Simulation summary

At the optB88-vdW//rev-vdW-DF2 level, the reaction Al(CH3)2Cl* → Al(CH3)Cl* + CH3* on Al-terminated RuAl(100) precovered with 1.9 dmbd per nm² (1.61 nm² cell, dmbd: 2,3-dimethylbutadiene) (remark: the same calculation in rev-vdW-DF2 missed its lab check on clean surfaces' barriers; the clean surface's cell may differ in width) shows a TS energy shift, covered minus clean surface, gas-referenced of 0.15 eV. At the optB88-vdW//rev-vdW-DF2 level, the SiH2I2* → SiHI2* + H* step on Ni-terminated δ-Ni2Si (100) (indexed with b < a < c) bearing a precoverage of 22.9 Ni per square nanometre (1.05 nm² cell) (remark: the same calculation in rev-vdW-DF2 missed its lab check on clean surfaces' barriers; the saddle is mainly another motion than the bond's breaking; it binds differently on the clean surface; further bonds break past the saddle) shows a TS energy shift, covered minus clean surface, gas-referenced of 0.74 eV. According to rev-vdW-DF2, HCHO* → HCO* + H* on EtCp-precovered Rh(111) (1.9 EtCp/nm²) (1.57 nm² cell) (remark: this method missed its lab check on clean surfaces' barriers; the clean surface's cell may differ in width) has a TS energy shift, covered minus clean surface, gas-referenced of 0.08 eV. According to RPBE//rev-vdW-DF2, the reaction CH3OH* → CH2OH* + H* on Ir(111) precovered with 1.9 (EtCp) per nm² (1.61 nm² cell) (remark: it binds differently on the clean surface; the clean surface's cell may differ in width) has a TS energy shift, covered minus clean surface, gas-referenced of 0.31 eV.